Calculated properties

MgCdSi₂P₄ (I4̄), bands: hse06, direction: fastest, kelvin: 300, field: 100, length: 50, height: 0.19 / ensemble Monte Carlo (on r2SCAN's valleys corrected by HSE06, with an input set by hand) (remark: with an input chosen by hand) / maximum drift velocity of electrons: 1.18 10⁷ cm/s / field at which electrons reach 90% of their maximum velocity: 39 kV/cm / fall of the electrons' velocity between the field of its maximum and twice that field: 11 % / drift velocity of electrons at 100 kV/cm: 1.11 10⁷ cm/s / mean energy of electrons at 100 kV/cm: 0.255 eV / mean velocity of electrons over their first 50 nm at 100 kV/cm: 1.48 10⁷ cm/s
Sc₅Ge₃ (P6₃/mcm) / GGA-PBEsol / resistivity at 300 K: 85.7 μΩ cm
Ca₄ZrTi₃Ge₄O₂₀ (P1̄) / r2SCAN, harmonic / lowest optical phonon at Γ (negative if imaginary) by r2SCAN: 74 cm⁻¹ / highest phonon at Γ without the LO shift by r2SCAN: 879 cm⁻¹ / lowest phonon among the waves that double the cell (negative if imaginary) by r2SCAN: 47 cm⁻¹ / most imaginary phonon (negative, or 0 if there is none) by r2SCAN: 0 cm⁻¹ / top of the phonon spectrum by r2SCAN: 897 cm⁻¹ / mean phonon frequency by r2SCAN: 376 cm⁻¹
Nd3BiO6 (Ia-3) / r2SCAN meta-GGA (remark: 4f moments left out) / net moment: 0.00 μB per atom
La₄Co₂Sn₅ (C2/m) / r2SCAN meta-GGA / net moment: 0.00 μB per atom
CaCu₂V₂O₈ (P2₁/c) / r2SCAN+U / Debye mean of the sound speeds: 3.06 km/s / highest sound speed in any direction: 6.90 km/s / lowest sound speed in any direction: 2.14 km/s / acoustic impedance of a polycrystal: 21.3 MRayl / least lattice thermal conductivity at 300 K by Cahill's model: 0.98 W/(m K)
ordered ZnSe₀.₂S₀.₈ (I4̄m2) / r2SCAN meta-GGA / density: 4.40 g/cm³ / energy above competing phases: 6 meV/atom / cohesive energy: 3.12 eV/atom
Nd₁₁Rh₄Cd₉ (Cmmm) / r2SCAN meta-GGA / energy of formation: -0.54 eV per atom
ZnInGeAs₃ (I4̄2d), (1 1 0) facet / r2SCAN meta-GGA / ionization potential: 5.08 eV
SnB₂O₃F₂ (P31m), (112̄3) facet / r2SCAN+rVV10 / surface energy: 0.77 J/m²
MnRh4In3 (P4/mmm) / r2SCAN meta-GGA / bulk modulus: 173 GPa
filled skutterudite LaFe4As12 (Im-3) / r2SCAN meta-GGA / largest atomic moment: 0.37 μB / magnetisation: 0.04 T / size of the spin polarisation at Fermi level: 97 % / lead of parallel spins over the best other order: 4 meV per magnetic atom [experimental value: saturation moment per atom 0.0071 μB (filled skutterudite, polycrystal)]
AgGe₂Te₃ (Immm) / r2SCAN+rVV10 / energy of formation: -0.04 eV per atom
SiO₂ (I4̄2d) / r2SCAN+rVV10 / energy of formation: -3.03 eV per atom [experimental value: SiO2 (low-temperature quartz, P3121): formation enthalpy -911.5 kJ/mol, or -3.149 eV/atom (298 K)]
BaRh2Ga2 (I4/mmm) / r2SCAN meta-GGA / energy of formation: -0.55 eV per atom
CsAu₂Sn₂ (I4/mmm), (0 0 1) facet / r2SCAN meta-GGA / work function: 1.82 eV
ordered TiGa₁.₅Al₀.₅ (Cmmm) / r2SCAN meta-GGA / theoretical band gap: 0.00 eV
MgTa₂O₆ (P4₂/mnm), (1 1 0) facet / r2SCAN meta-GGA / surface energy: 1.05 J/m²
Mg3SeS2 (C2/c), temperature: 900, bands: hse06, carriers: holes, doping: 19 / strained cells' levels (r2SCAN, without spin-orbit coupling) / holes' deformation potential: 2.9 eV
trigonal PtBi₂ (P31m) / r2SCAN, from the optical spectrum / plasma energy of the free electrons: 3.35 eV
AlTi2O5 (Cmcm) / HSEsol / energy of formation: -3.22 eV per atom
HfZr₂C (R3̄m) / the Boltzmann equation for a metal (on r2SCAN's electron-phonon coupling, with PBEsol's spin-orbit correction) / mean free path of electrons at 300 K in r2SCAN, with any correction for spin-orbit coupling: 4.5 nm / phonon-limited resistivity at 300 K: 49.56 μΩ cm / resistivity at 300 K of a square wire 8 nm wide in r2SCAN, with any correction for spin-orbit coupling: 58.9 μΩ cm / Drude lifetime of the electrons at 300 K in r2SCAN, with any correction for spin-orbit coupling: 9.3 fs / ratio of the highest to the lowest resistivity by direction in r2SCAN, with any correction for spin-orbit coupling: 1.45 / phonon-limited resistivity at 300 K along the best direction in r2SCAN, with any correction for spin-orbit coupling: 39.32 μΩ cm
FeIrO4 (Cmmm) / r2SCAN meta-GGA / net moment: 0.52 μB per atom
V₂B₃ (Cmcm), spin-orbit: if heavy / r2SCAN meta-GGA / resistivity at 300 K of a square wire 8 nm wide in r2SCAN, with any correction for spin-orbit coupling: 20.4 μΩ cm